* Co diffusion along the Σ19 (331)[1-10] symmetric tilt grain boundary in fcc Cu: RPBE (remark: the same calculation in r2SCAN missed its lab check) E_m of the substitutional Co–Cu vacancy pair along [1-10] 0.35 eV, E_m of the substitutional Co–Cu vacancy pair along [11-6] 0.41 eV, migration energy of the Co interstitial or interstitialcy along [1-10] 0.44 eV, migration energy of the Co interstitial or interstitialcy along [11-6] 0.52 eV